Relaxed structures from a DFT study of interstitial H at the P core of the Lomer edge dislocation in InP (F-43m)

They can include metastable forms and reference structures, such as a clean host or a free molecule. Learned potentials proposed many of the starting structures, and made any amorphous part.

The defect in the dipole's cell (HIn280P280, charge -1), relaxed in r2SCAN:
561
Lattice="20.6708 -20.9767 -2.0937 20.6722 20.9767 2.0832 0 0 16.707" pbc="T T T"
In 20.735 -18.748 0.003
P 18.758 -17.199 -0.002
P 22.89 -17.246 -0.003
In 21.269 -12.768 -0.003
In 25.403 -12.791 -0.005
In 17.212 -12.646 -0.007
In 13.129 -12.466 -0.004
P 23.351 -11.255 -0.004
P 27.558 -11.332 -0.006
P 19.286 -11.199 -0.004
P 11.02 -11.109 -0.004
P 15.228 -11.107 -0.002
In 8.952 -6.924 -0.007
In 13.09 -6.923 0
In 17.182 -6.839 -0.002
In 21.194 -6.74 -0.003
In 25.35 -6.729 -0.006
In 29.575 -6.627 -0.007
In 33.799 -6.623 -0.008
P 11.021 -5.537 -0.003
P 6.936 -5.438 -0.009
P 15.107 -5.438 0.003
P 19.116 -5.231 -0.002
P 23.225 -5.224 -0.005
P 27.399 -5.168 -0.007
P 35.978 -5.163 -0.01
P 31.685 -5.035 -0.008
In 9.66 -1.23 -0.005
In 12.393 -1.231 0
In 5.765 -0.85 -0.005
In 1.659 -0.773 -0.001
In 16.294 -0.848 0
In 20.419 -0.768 -0.004
In 38.915 -0.778 -0.011
In 24.572 -0.741 -0.006
In 34.615 -0.628 -0.007
In 28.824 -0.545 -0.008
In 29.892 2.626 1.931
P 20.243 -20.204 2.081
In 23.14 -15.773 2.086
In 19.018 -15.736 2.085
P 25.293 -14.299 2.085
P 21.126 -14.242 2.087
P 17.154 -14.051 2.102
In 19.295 -9.755 2.085
In 23.363 -9.754 2.085
In 27.55 -9.78 2.083
In 31.691 -9.786 2.081
In 11.02 -9.703 2.082
In 15.214 -9.702 2.086
P 8.922 -8.329 2.082
P 13.118 -8.33 2.088
P 17.266 -8.259 2.088
P 21.31 -8.217 2.085
P 25.447 -8.249 2.084
P 29.619 -8.187 2.081
In 11.021 -4.129 2.086
In 7.068 -4.023 2.081
In 14.976 -4.022 2.093
In 18.885 -3.769 2.088
In 22.998 -3.742 2.087
In 27.245 -3.652 2.084
In 36.135 -3.644 2.076
In 31.657 -3.457 2.063
P 9.072 -2.577 2.083
P 12.971 -2.579 2.091
P 5.266 -2.28 2.082
P 16.778 -2.279 2.087
P 20.861 -2.22 2.082
P 25.015 -2.207 2.079
P 38.382 -2.218 2.076
P 29.309 -2.093 2.055
P 34.04 -2.094 2.056
In 8.517 2.015 2.088
In 13.53 2.014 2.088
In 4.237 2.19 2.092
In 17.811 2.189 2.087
In 21.981 2.224 2.087
In 26.066 2.273 2.077
In 37.315 2.254 2.067
P 11.023 3.222 2.087
P 6.478 3.623 2.089
P 15.568 3.622 2.085
P 19.827 3.729 2.086
P 23.948 3.783 2.086
P 27.823 4.042 2.077
P 35.628 4.109 2.128
P 31.595 4.451 2.079
In 8.947 8.027 2.087
In 13.096 8.027 2.086
In 17.311 8.186 2.084
In 21.446 8.209 2.083
In 25.508 8.32 2.079
In 29.58 8.514 2.07
P 11.021 9.626 2.086
P 15.156 9.646 2.085
P 19.363 9.723 2.084
P 23.434 9.771 2.081
P 27.482 9.873 2.078
In 25.531 14.139 2.079
In 21.523 14.231 2.082
In 17.362 14.251 2.084
P 19.492 15.749 2.083
P 23.597 15.747 2.08
In 33.467 2.87 2.225
In 34.427 -0.634 4.147
In 27.699 5.485 4.148
In 20.704 -18.758 4.171
P 22.865 -17.254 4.17
P 18.729 -17.206 4.171
In 21.267 -12.768 4.175
In 25.402 -12.791 4.173
In 17.218 -12.629 4.19
In 13.123 -12.462 4.166
P 23.35 -11.256 4.174
P 27.557 -11.333 4.171
P 19.293 -11.189 4.181
P 11.018 -11.1 4.174
P 15.223 -11.105 4.175
In 8.952 -6.924 4.172
In 13.089 -6.922 4.176
In 17.182 -6.839 4.178
In 21.195 -6.738 4.173
In 25.352 -6.73 4.174
In 29.581 -6.625 4.167
In 33.797 -6.622 4.163
P 11.02 -5.537 4.174
P 6.935 -5.439 4.17
P 15.106 -5.438 4.181
P 19.116 -5.231 4.176
P 23.228 -5.225 4.175
P 27.402 -5.169 4.172
P 35.976 -5.16 4.166
P 31.688 -5.028 4.154
In 9.652 -1.226 4.172
In 12.39 -1.226 4.177
In 1.577 -0.765 4.172
In 5.731 -0.847 4.172
In 16.312 -0.846 4.176
In 20.465 -0.765 4.171
In 24.677 -0.729 4.164
In 38.71 -0.732 4.157
In 28.963 -0.644 4.158
P 7.94 0.621 4.173
P 14.102 0.621 4.175
P 3.764 0.741 4.175
P 18.278 0.741 4.172
P 22.468 0.773 4.17
P 26.683 0.836 4.161
P 36.699 0.834 4.16
P 30.552 1.389 4.154
P 32.78 1.364 4.191
In 11.022 4.817 4.176
In 6.663 5.115 4.178
In 15.382 5.115 4.174
In 19.579 5.202 4.175
In 23.699 5.243 4.173
In 35.735 5.541 4.195
In 31.667 5.82 4.151
P 8.925 6.459 4.176
P 13.119 6.459 4.175
P 17.423 6.678 4.173
P 21.591 6.736 4.174
P 25.6 6.887 4.167
P 29.571 7.143 4.173
P 33.791 7.115 4.165
In 15.162 11.198 4.173
In 19.35 11.224 4.173
In 23.422 11.216 4.169
In 27.498 11.276 4.165
P 17.264 12.731 4.173
P 25.445 12.719 4.168
P 13.091 12.792 4.172
P 21.406 12.755 4.171
In 19.725 17.22 4.183
In 23.831 17.207 4.171
P 21.854 18.756 4.167
P 34.022 -2.099 6.247
In 29.909 2.759 6.243
P 20.234 -20.204 6.26
In 23.127 -15.779 6.259
In 19.002 -15.742 6.261
P 25.284 -14.303 6.259
P 21.112 -14.248 6.261
P 17.115 -14.082 6.263
In 23.365 -9.753 6.262
In 27.552 -9.78 6.258
In 31.692 -9.786 6.256
In 11.021 -9.699 6.263
In 15.208 -9.701 6.265
In 19.302 -9.741 6.264
P 8.921 -8.328 6.261
P 13.117 -8.325 6.266
P 17.264 -8.26 6.265
P 21.318 -8.21 6.264
P 25.449 -8.249 6.261
P 29.622 -8.186 6.256
In 11.021 -4.129 6.263
In 7.064 -4.019 6.257
In 14.977 -4.019 6.269
In 18.892 -3.765 6.263
In 23.012 -3.733 6.26
In 27.258 -3.652 6.257
In 36.122 -3.646 6.254
In 31.688 -3.491 6.253
P 9.071 -2.577 6.26
P 12.97 -2.578 6.266
P 5.258 -2.279 6.26
P 16.783 -2.279 6.265
P 20.873 -2.219 6.261
P 25.039 -2.2 6.257
P 38.346 -2.2 6.252
P 29.356 -2.106 6.257
In 8.506 2.013 6.262
In 13.536 2.013 6.264
In 4.216 2.186 6.264
In 17.825 2.186 6.261
In 22.005 2.218 6.259
In 26.099 2.251 6.251
In 37.28 2.253 6.252
In 33.455 2.765 6.26
P 11.021 3.218 6.263
P 6.463 3.619 6.264
P 15.578 3.619 6.261
P 19.845 3.724 6.261
P 23.978 3.771 6.258
P 27.802 4.074 6.256
P 35.572 4.072 6.258
P 31.681 4.48 6.252
In 8.947 8.026 6.264
In 13.097 8.026 6.262
In 17.312 8.186 6.262
In 21.447 8.209 6.262
In 25.508 8.322 6.253
In 29.576 8.529 6.259
P 11.021 9.626 6.263
P 15.156 9.645 6.261
P 19.363 9.723 6.262
P 23.433 9.771 6.258
P 27.476 9.881 6.258
In 25.531 14.139 6.256
In 21.524 14.227 6.264
In 17.358 14.251 6.262
P 19.491 15.742 6.271
P 23.596 15.746 6.259
In 20.704 -18.758 8.349
P 22.865 -17.254 8.348
In 21.266 -12.77 8.347
In 25.403 -12.792 8.346
In 17.217 -12.631 8.337
P 23.35 -11.258 8.347
P 27.558 -11.333 8.346
P 19.292 -11.192 8.345
In 8.951 -6.923 8.35
In 25.356 -6.726 8.348
In 29.582 -6.633 8.346
In 33.801 -6.631 8.345
P 6.933 -5.437 8.346
P 23.234 -5.218 8.35
P 27.41 -5.165 8.347
P 35.971 -5.16 8.344
P 31.692 -5.042 8.345
In 9.652 -1.225 8.348
In 5.726 -0.846 8.349
In 20.471 -0.764 8.35
In 24.684 -0.73 8.348
In 38.701 -0.73 8.343
In 28.965 -0.637 8.346
In 34.414 -0.638 8.344
P 7.937 0.62 8.35
P 18.283 0.74 8.35
P 22.476 0.772 8.348
P 26.693 0.836 8.348
P 36.688 0.833 8.345
P 30.568 1.389 8.346
P 32.801 1.383 8.345
In 15.385 5.113 8.349
In 19.584 5.199 8.349
In 23.708 5.233 8.348
In 27.692 5.503 8.345
In 35.686 5.502 8.346
In 31.687 5.825 8.345
P 17.427 6.675 8.349
P 21.598 6.73 8.348
P 25.593 6.895 8.346
P 29.582 7.136 8.346
P 33.795 7.133 8.346
In 15.161 11.198 8.349
In 19.348 11.225 8.349
In 23.423 11.214 8.348
In 27.493 11.283 8.346
P 25.441 12.723 8.347
P 13.091 12.793 8.346
In 19.703 17.243 8.349
In 23.821 17.212 8.346
P 21.84 18.759 8.346
P 18.729 -17.206 8.351
In 13.123 -12.463 8.36
P 11.018 -11.102 8.352
P 15.223 -11.106 8.353
In 13.089 -6.921 8.356
In 17.184 -6.836 8.353
In 21.2 -6.734 8.353
P 11.019 -5.537 8.352
P 15.107 -5.437 8.358
P 19.119 -5.229 8.352
In 12.39 -1.225 8.354
In 1.57 -0.763 8.352
In 16.315 -0.845 8.353
P 14.104 0.621 8.352
P 3.758 0.74 8.352
In 11.021 4.815 8.351
In 6.657 5.112 8.353
P 8.922 6.457 8.351
P 13.12 6.457 8.35
P 17.262 12.731 8.35
P 21.406 12.752 8.352
P 20.244 -20.203 10.439
In 23.14 -15.773 10.433
In 19.017 -15.737 10.438
P 25.293 -14.299 10.434
P 21.125 -14.243 10.435
P 17.152 -14.053 10.425
In 19.295 -9.755 10.44
In 23.363 -9.755 10.435
In 27.551 -9.781 10.435
In 31.692 -9.786 10.434
In 11.02 -9.703 10.443
In 15.214 -9.702 10.441
P 8.922 -8.33 10.438
P 13.118 -8.33 10.443
P 17.267 -8.259 10.44
P 25.448 -8.25 10.433
P 21.311 -8.219 10.437
P 29.621 -8.187 10.436
In 11.02 -4.128 10.44
In 7.065 -4.019 10.433
In 14.977 -4.018 10.446
In 18.892 -3.765 10.44
In 23.013 -3.732 10.438
In 27.259 -3.652 10.436
In 36.123 -3.646 10.434
In 31.688 -3.491 10.437
P 9.071 -2.576 10.437
P 12.97 -2.577 10.442
P 5.258 -2.279 10.438
P 16.783 -2.279 10.442
P 20.873 -2.219 10.439
P 25.039 -2.199 10.439
P 38.346 -2.2 10.434
P 29.357 -2.106 10.435
P 34.023 -2.1 10.44
In 8.506 2.013 10.438
In 13.536 2.013 10.44
In 4.216 2.186 10.44
In 17.825 2.186 10.438
In 22.005 2.218 10.438
In 26.099 2.251 10.443
In 37.279 2.253 10.438
In 29.908 2.76 10.449
In 33.454 2.764 10.432
P 11.021 3.218 10.439
P 6.464 3.619 10.441
P 15.578 3.619 10.437
P 19.845 3.724 10.438
P 23.978 3.771 10.437
P 27.802 4.075 10.436
P 35.571 4.072 10.434
P 31.681 4.48 10.438
In 8.947 8.026 10.439
In 13.097 8.026 10.437
In 17.311 8.185 10.436
In 21.446 8.208 10.434
In 25.509 8.32 10.44
In 29.576 8.528 10.433
P 11.022 9.626 10.438
P 15.155 9.646 10.437
P 19.362 9.721 10.435
P 23.434 9.768 10.435
P 27.477 9.879 10.432
In 25.527 14.143 10.435
In 21.516 14.237 10.435
In 17.356 14.254 10.438
P 23.592 15.749 10.435
P 19.482 15.755 10.437
In 20.736 -18.747 12.516
P 18.757 -17.2 12.525
P 22.89 -17.246 12.522
In 21.269 -12.769 12.525
In 25.403 -12.791 12.524
In 17.212 -12.647 12.532
In 13.13 -12.466 12.528
P 23.351 -11.255 12.524
P 27.558 -11.333 12.523
P 19.286 -11.2 12.529
P 11.02 -11.109 12.529
P 15.228 -11.107 12.529
In 8.952 -6.924 12.526
In 13.09 -6.923 12.53
In 17.183 -6.839 12.529
In 21.195 -6.741 12.524
In 25.352 -6.731 12.521
In 29.581 -6.626 12.525
In 33.797 -6.622 12.526
P 11.021 -5.538 12.527
P 6.936 -5.439 12.521
P 15.107 -5.439 12.532
P 19.117 -5.232 12.527
P 23.227 -5.227 12.521
P 27.402 -5.17 12.522
P 35.977 -5.161 12.522
P 31.689 -5.028 12.537
In 9.653 -1.225 12.525
In 12.39 -1.225 12.53
In 1.577 -0.765 12.532
In 5.731 -0.846 12.526
In 16.312 -0.846 12.53
In 20.465 -0.764 12.529
In 24.677 -0.728 12.533
In 38.71 -0.732 12.53
In 28.963 -0.644 12.535
In 34.426 -0.633 12.54
P 7.94 0.622 12.527
P 14.102 0.622 12.529
P 3.764 0.741 12.53
P 18.278 0.741 12.527
P 22.468 0.773 12.527
P 26.683 0.836 12.534
P 36.699 0.834 12.531
P 30.549 1.391 12.538
P 32.777 1.363 12.5
In 11.023 4.817 12.525
In 6.664 5.115 12.527
In 15.382 5.114 12.524
In 19.578 5.202 12.523
In 23.699 5.242 12.522
In 27.7 5.484 12.544
In 35.734 5.538 12.499
In 31.669 5.82 12.538
P 8.925 6.459 12.527
P 13.119 6.459 12.526
P 17.423 6.678 12.524
P 21.59 6.736 12.522
P 25.6 6.886 12.526
P 29.572 7.142 12.52
P 33.792 7.114 12.526
In 15.161 11.197 12.527
In 19.348 11.224 12.524
In 23.422 11.215 12.522
In 27.498 11.275 12.525
P 17.262 12.731 12.524
P 25.445 12.718 12.521
P 13.091 12.793 12.53
P 21.406 12.752 12.519
In 19.703 17.243 12.524
In 23.821 17.213 12.522
P 21.84 18.76 12.525
In 33.459 2.865 14.47
P 20.359 -20.196 14.613
In 23.14 -15.773 14.613
In 19.019 -15.736 14.614
P 25.294 -14.299 14.613
P 21.126 -14.242 14.614
P 17.123 -14.085 14.617
In 19.297 -9.753 14.616
In 23.364 -9.754 14.613
In 27.55 -9.781 14.612
In 31.691 -9.786 14.611
In 11.022 -9.704 14.616
In 15.213 -9.703 14.617
P 8.923 -8.331 14.613
P 13.119 -8.329 14.619
P 17.266 -8.26 14.617
P 21.312 -8.217 14.614
P 25.448 -8.249 14.612
P 29.62 -8.187 14.612
In 11.022 -4.129 14.615
In 7.068 -4.022 14.608
In 14.977 -4.022 14.621
In 18.885 -3.769 14.615
In 22.997 -3.743 14.609
In 27.245 -3.652 14.61
In 36.134 -3.644 14.612
In 31.661 -3.456 14.628
P 9.072 -2.577 14.613
P 12.972 -2.579 14.617
P 5.266 -2.279 14.615
P 16.779 -2.279 14.619
P 20.862 -2.22 14.617
P 25.014 -2.208 14.617
P 38.381 -2.218 14.61
P 29.31 -2.094 14.637
P 34.042 -2.091 14.634
In 8.517 2.016 14.613
In 13.529 2.015 14.616
In 4.237 2.19 14.613
In 17.81 2.189 14.612
In 21.98 2.224 14.61
In 26.064 2.273 14.618
In 37.309 2.255 14.627
P 11.023 3.222 14.615
P 6.478 3.623 14.616
P 15.568 3.623 14.614
P 19.826 3.729 14.613
P 23.947 3.783 14.61
P 27.82 4.043 14.616
P 35.621 4.107 14.565
P 31.592 4.45 14.609
In 8.947 8.026 14.616
In 13.096 8.027 14.615
In 17.311 8.186 14.613
In 21.446 8.209 14.612
In 25.508 8.32 14.613
In 29.58 8.513 14.622
P 11.022 9.626 14.616
P 15.156 9.646 14.615
P 19.362 9.723 14.612
P 23.434 9.77 14.611
P 27.482 9.872 14.612
In 25.531 14.139 14.608
In 21.524 14.227 14.607
In 17.358 14.25 14.613
P 19.491 15.741 14.603
P 23.596 15.745 14.608
In 29.889 2.626 14.762
P 7.961 0.626 16.703
P 14.092 0.625 16.706
P 3.814 0.746 16.706
P 18.25 0.745 16.703
P 22.402 0.779 16.702
P 26.527 0.829 16.701
P 36.958 0.755 16.7
P 30.596 1.186 16.7
P 33.619 1.68 16.701
H 34.969 2.143 16.698
In 11.022 4.817 16.705
In 6.665 5.115 16.707
In 15.38 5.115 16.703
In 19.576 5.203 16.703
In 23.698 5.244 16.701
In 27.693 5.476 16.7
In 35.698 5.485 16.698
In 31.708 5.796 16.697
P 8.926 6.46 16.705
P 13.119 6.46 16.704
P 17.421 6.678 16.702
P 21.589 6.737 16.701
P 25.6 6.887 16.7
P 29.591 7.111 16.7
P 33.805 7.118 16.699
In 15.162 11.198 16.704
In 19.35 11.224 16.701
In 23.422 11.216 16.699
In 27.497 11.276 16.698
P 17.264 12.731 16.702
P 25.445 12.72 16.698
P 13.091 12.792 16.705
P 21.406 12.754 16.699
In 19.725 17.22 16.69
In 23.831 17.206 16.696
P 21.855 18.755 16.704
